Simulation summary

Task: estimate the hybrid DFT (HSE06) result for OsSbSe in P21/c.
Answer: p-type Fermi surface complexity factor calculated with the HSE06 hybrid functional 1.4, mh* in the lightest direction (HSE06) 0.78 mₑ, largest principal hole effective mass (HSE06) 2.69 mₑ, minimum vertical separation between the two highest valence bands near the VBM (HSE06) 0.12 eV, assured hole Fermi surface complexity factor (HSE06) 1.1 and assured HSE06 hole DOS effective mass 1.07 mₑ

Task: estimate the hybrid DFT (HSE06) result for orthorhombic CuHg2InS4 in Pmn2_1, orthorhombic.
Answer: p-type Fermi surface complexity factor calculated with the HSE06 hybrid functional 1.0, mh* in the lightest direction (HSE06) 1.08 mₑ, largest principal hole effective mass (HSE06) 1.50 mₑ, minimum vertical separation between the two highest valence bands near the VBM (HSE06) 0.03 eV, assured hole Fermi surface complexity factor (HSE06) 1.0 and assured HSE06 hole DOS effective mass 1.29 mₑ

Q: What does hybrid DFT (HSE06) give for orthorhombic GaAl4Sb5 in Imm2, orthorhombic?
A: The p-type Fermi surface complexity factor calculated with the HSE06 hybrid functional is 1.8, the mh* in the lightest direction (HSE06) is 0.35 mₑ, the largest principal hole effective mass (HSE06) is 0.37 mₑ, the minimum vertical separation between the two highest valence bands near the VBM (HSE06) is 0.01 eV, the assured hole Fermi surface complexity factor (HSE06) is 1.8 and the assured HSE06 hole DOS effective mass is 0.53 mₑ.

Q: What does hybrid DFT (HSE06) give for tetragonal Ag2CdSnTe4 in I-42m, tetragonal?
A: The p-type Fermi surface complexity factor calculated with the HSE06 hybrid functional is 0.8, the mh* in the lightest direction (HSE06) is 0.44 mₑ, the largest principal hole effective mass (HSE06) is 0.48 mₑ, the minimum vertical separation between the two highest valence bands near the VBM (HSE06) is 0.06 eV, the assured hole Fermi surface complexity factor (HSE06) is 0.8 and the assured HSE06 hole DOS effective mass is 0.38 mₑ.

Q: What does hybrid DFT (HSE06) give for Ag2GeS3 in Cmc21?
A: The p-type Fermi surface complexity factor calculated with the HSE06 hybrid functional is 1.7, the mh* in the lightest direction (HSE06) is 0.69 mₑ, the largest principal hole effective mass (HSE06) is 2.17 mₑ, the minimum vertical separation between the two highest valence bands near the VBM (HSE06) is 0.04 eV, the assured hole Fermi surface complexity factor (HSE06) is 1.6 and the assured HSE06 hole DOS effective mass is 1.62 mₑ.

Task: estimate the hybrid DFT (HSE06) result for tetragonal Hg2CdZnS4 in I-42m, tetragonal.
Answer: p-type Fermi surface complexity factor calculated with the HSE06 hybrid functional 2.4, mh* in the lightest direction (HSE06) 0.73 mₑ, largest principal hole effective mass (HSE06) 0.83 mₑ, minimum vertical separation between the two highest valence bands near the VBM (HSE06) 0.00 eV, assured hole Fermi surface complexity factor (HSE06) 2.4 and assured HSE06 hole DOS effective mass 1.36 mₑ

Task: estimate the hybrid DFT (HSE06) result for rhombohedral Ge2TeSe in R-3m, rhombohedral.
Answer: p-type Fermi surface complexity factor calculated with the HSE06 hybrid functional 5.1, mh* in the lightest direction (HSE06) 0.04 mₑ, largest principal hole effective mass (HSE06) 0.05 mₑ, minimum vertical separation between the two highest valence bands near the VBM (HSE06) 1.32 eV, assured hole Fermi surface complexity factor (HSE06) 1.5 and assured HSE06 hole DOS effective mass 0.06 mₑ

Q: What does hybrid DFT (HSE06) give for tetragonal Cd3BeSe4 in I-42m, tetragonal?
A: The p-type Fermi surface complexity factor calculated with the HSE06 hybrid functional is 0.8, the mh* in the lightest direction (HSE06) is 0.70 mₑ, the largest principal hole effective mass (HSE06) is 0.81 mₑ, the minimum vertical separation between the two highest valence bands near the VBM (HSE06) is 0.06 eV, the assured hole Fermi surface complexity factor (HSE06) is 0.8 and the assured HSE06 hole DOS effective mass is 0.64 mₑ.

Q: What does hybrid DFT (HSE06) give for MgCdGe2P4 in I-4?
A: The p-type Fermi surface complexity factor calculated with the HSE06 hybrid functional is 0.9, the mh* in the lightest direction (HSE06) is 0.37 mₑ, the largest principal hole effective mass (HSE06) is 0.58 mₑ, the minimum vertical separation between the two highest valence bands near the VBM (HSE06) is 0.11 eV, the assured hole Fermi surface complexity factor (HSE06) is 0.9 and the assured HSE06 hole DOS effective mass is 0.47 mₑ.

Task: estimate the hybrid DFT (HSE06) result for MgGeP2 in I-42d.
Answer: p-type Fermi surface complexity factor calculated with the HSE06 hybrid functional 0.9, mh* in the lightest direction (HSE06) 0.32 mₑ, largest principal hole effective mass (HSE06) 0.56 mₑ, minimum vertical separation between the two highest valence bands near the VBM (HSE06) 0.16 eV, assured hole Fermi surface complexity factor (HSE06) 0.9 and assured HSE06 hole DOS effective mass 0.43 mₑ

Q: What does hybrid DFT (HSE06) give for orthorhombic Tl2Cu2SnTe4 in Fmm2, orthorhombic?
A: The p-type Fermi surface complexity factor calculated with the HSE06 hybrid functional is 2.9, the mh* in the lightest direction (HSE06) is 0.19 mₑ, the largest principal hole effective mass (HSE06) is 1.56 mₑ, the minimum vertical separation between the two highest valence bands near the VBM (HSE06) is 0.10 eV, the assured hole Fermi surface complexity factor (HSE06) is 2.8 and the assured HSE06 hole DOS effective mass is 0.89 mₑ.

Task: estimate the hybrid DFT (HSE06) result for cubic Ga4AsP3 in P-43m, cubic.
Answer: p-type Fermi surface complexity factor calculated with the HSE06 hybrid functional 2.1, mh* in the lightest direction (HSE06) 0.45 mₑ, largest principal hole effective mass (HSE06) 0.45 mₑ, minimum vertical separation between the two highest valence bands near the VBM (HSE06) 0.00 eV, assured hole Fermi surface complexity factor (HSE06) 2.1 and assured HSE06 hole DOS effective mass 0.74 mₑ